Calculated properties

Q: What does DFT (PBEsol) give for Al2CS (space group I-42d) (remark: without LO-TO splitting)?
A: The top optical phonon is 762 cm⁻¹.

Q: What does r2SCAN meta-GGA give for Mg6TiO8 (space group Fm-3m) (+2% strain along [001], no Poisson relaxation) (remark: without LO-TO splitting)?
A: The top optical phonon is 665 cm⁻¹.

Q: What does DFT (PBEsol) give for KPN2 (space group Fd-3m) (remark: without LO-TO splitting)?
A: The top optical phonon is 1319 cm⁻¹.

Q: What does DFT (PBEsol) give for ScGaN2 (space group P3m1) (remark: without LO-TO splitting)?
A: The top optical phonon is 617 cm⁻¹.